Calculated properties

Q: What does RPBE ΔSCF on r2SCAN+rVV10 geometries give for a surface Ti atom (bonded to 8 Si, and to O of the adsorbate; 0.1 Å above the adsorbate-free surface's top heavy atom; one of 2 alike) beside reacted MoO2Cl2 (split into ClMoO2 (on Si and Ti) and Cl (on Ti)) on clean C54-TiSi2(001) slab (adsorbed at an areal density of 0.64/nm²) (remark: its lab check passed, but had no case like this; the thin slab distorts; the surface is metastable, as it has a lower form; its calibration, in a metal, may not carry over; other products may be lower)?
A: The Ti 2p3/2 core-electron binding energy (CEBE) from EF on a scale anchored to one measured line is 454.18 eV.

Q: What does r2SCAN ΔSCF on r2SCAN+rVV10 geometries give for a surface Ti atom (bonded to 5 O, and to O of the adsorbate; 0.7 Å below the adsorbate-free surface's top heavy atom; one of 2 alike) beside reacted hexafluoroacetylacetone (enol) (split into C5HF6O2 (on Ti) and H (on O)) on TiO2(101) (anatase, clean surface) (adsorbed at an areal density of 0.86/nm²) (remark: its lab check passed, but had no case like this; its calibration, in a metal, may not carry over; other products may be lower; less sure, as electrons probably drifted into a level that the hole pulls down; less sure for a transition metal in a compound)?
A: The Ti 2p3/2 XPS binding energy referred to the vacuum level of the surface before adsorption and calibrated to a single measured peak is 463.36 eV.

Task: estimate the RPBE ΔSCF on r2SCAN+rVV10 geometries result for a Ti atom (bonded to 4 Cl, and to O of the surface) of intact adsorbed TiCl4 on TiN(111), with a full layer of O in the places of the next N, and H on one O in three (coverage 1.08 per nm²) (remark: its lab check passed, but had no case like this; an idealized termination; its calibration, in a metal, may not carry over; less sure for a transition metal in a compound).
Answer: Ti 2p3/2 core-electron binding energy (CEBE) from EF on a scale anchored to one measured line 456.01 eV

Q: What does r2SCAN ΔSCF give for a Ti atom (bonded to 5 N at 2.02 to 2.20 Å and 1 F at 2.17 Å; bonded to the added F; in the electrode's outer plane) at F on O's site (2.1 Å into the monoclinic HfO2(010) from the electrode's outer plane) in a stack of (010)-oriented monoclinic HfO2 between two (001)-oriented TiN electrodes (remark: atoms' shifts narrowly missed their lab check; one small model of the interface; the stack has a lower, rebuilt form; includes a wider rearrangement of the stack; atoms move off their sites)?
A: The BE(Ti 2p3/2) from the Fermi level after calibration against a single measured line is 455.08 eV and the Ti 2p CLS vs. the average BE in the defect-free electrode interior is -0.01 eV.